DFT results

When substitutional Sc on the Si site adjacent to the C self-interstitial in 4H-silicon carbide (P6₃mc) (at the k site of Si, total magnetic moment 0 μ_B for q = +1 and 1 μ_B for q = 0) is calculated with DD-r2SCAN + one-dimensional multiphonon theory with HSE06 coupling (remark: from an extrapolated curve; such values missed their lab check badly, and real capture can be far faster), the hole trapping cross-section at 300 K, direct multiphonon mechanism, trap charge 0 before capture is 2.1e-18 cm².
We ran r2SCAN + one-dimensional multiphonon theory with HSE06 coupling on an interstitial F atom adjacent to an interstitial H atom in alpha-gallium nitride (spin-polarized, total moment 1 μB at charge state +1 and 0 μB at charge state 0, not the lowest-energy structure but a metastable one at charge state 0) (remark: the same atoms are lower as another defect; one charge would lose its carrier to a band; other routes probably dominate; such values missed their lab check badly, and real capture can be far faster) and found that its direct multiphonon-emission cross section for conduction-band electron capture at 300 K, q = +1 is 4.8e-17 cm².